Simulation summary

bilayer of PtSSe (Se-Pt-S from the bottom) on GaS in AbbA AbC stacking, atomic planes listed from the bottom, A/B/C for anions, layers strained to share one in-plane unit cell / optB86b-vdW (remark: not checked against measurements; sensitive to the choice of valence shells) / total energy with respect to AbbA BcA stacking: 67.79 meV per unit cell / d_int (distance between the layers' facing atomic planes): 3.775 angstrom